Calculated properties

crystal; symmetry; case; theory; remark; result
Si3 Ti5; P63/mcm, no. 193; v_{Ti} center; RPBE; the same calculation in r2SCAN missed its lab check on diffusion in compounds; E_f,eff (300 °C, stoichiometric composition) 2.51 eV
the Pd vacancy on Pd-terminated Fe2P-type Pd2Si(11-20); -; ideal cut, lowest-energy termination; RPBE; "not checked against measurements; this ideal face wouldn't be stable in equilibrium; the crystal distorts easily, so it may depend on the cell"; E_f,eff (300 °C, stoichiometric bulk reference) 0.15 eV
ZrSi; Cmcm; Si vacancy; GGA-PBEsol; the same calculation in r2SCAN missed its lab check on diffusion in compounds; E_f,eff (300 °C, stoichiometric composition) 2.44 eV
surface Si vacancy on Si-terminated TiSi2(111) (C54 structure); -; top atoms shifted to the lowest form found in the cut's own cell, with a the shortest axis and c the longest; RPBE; "not checked against measurements; its lowest form is 2 × Si vacancy plus Si adatom; a lower form of the defect may exist"; E_f,eff (300 °C, stoichiometric bulk reference) 0.42 eV
the Si vacancy on Ni/Si-terminated L12 Ni3Si(110); -; ideal cut, lowest-energy termination; RPBE; "not checked against measurements; uses lower magnetic states in which it wasn't relaxed"; E_f,eff (300 °C, stoichiometric bulk reference) 0.77 eV
Al1 Os1; Pm-3m, no. 221; Al–vacancy pair on the Os sublattice; RPBE; "the same calculation in r2SCAN missed its lab check on diffusion in compounds; uses lower magnetic states in which it wasn't relaxed"; E_f,eff (300 °C, stoichiometric composition) 2.20 eV
Mo5 Si3; I4/mcm, no. 140; Mo_{i} center; GGA-PBEsol; "not checked against measurements; its lowest form is Mo on Si's site plus Si interstitial"; "E_f,eff (300 °C, stoichiometric composition) 5.59 eV; association energy (> 0 is attractive) for Mo on Si's site and Si interstitial 0.48 eV"
vacancy left by removing one Rh atom from the Rh/Si-terminated (101) surface of MnP-type RhSi; -; surface atoms displaced to the lowest-energy structure found in the as-cut cell; GGA-PBEsol; not checked against measurements; E_f,eff (300 °C, stoichiometric bulk reference) 1.25 eV
adsorbed Si atom on Ir/Si-terminated IrSi(010) (MnP type); -; bulk-terminated surface; GGA-PBEsol; "not checked against measurements; the perfect crystal would probably distort at 0 K; this ideal face wouldn't be stable in equilibrium; the crystal distorts easily, so it may depend on the cell; may not be converged with the cell's size"; E_f,eff (300 °C, stoichiometric bulk reference) 0.70 eV
Al3 Zr4; P6/mmm, no. 191; V_Zr-V_Al divacancy; RPBE; the same calculation in r2SCAN missed its lab check on diffusion in compounds; E_f,eff (300 °C, stoichiometric composition) 3.79 eV
the Lu adatom on Si-terminated CrB-type LuSi(110); -; ideal cut, lowest-energy termination; RPBE; "not checked against measurements; uses lower magnetic states in which it wasn't relaxed"; E_f,eff (300 °C, stoichiometric bulk reference) 0.29 eV
Al vacancy on Al-terminated L10 TiAl(100); -; most stable bulk-truncated termination; GGA-PBEsol; not checked against measurements; E_f,eff (300 °C, stoichiometric bulk reference) 0.99 eV